formula; case; functional; remark; E_seg at the most stable segregation site, relative to a substitutional site in bulk WSi2 (negative if bound) [eV]
Ag substitution for W at the (112)[1-10] symmetric tilt GB in C11b-type WSi2; solute concentration at the boundary of 1 atom/0.82 nm²; RPBE; not checked against measurements; -0.94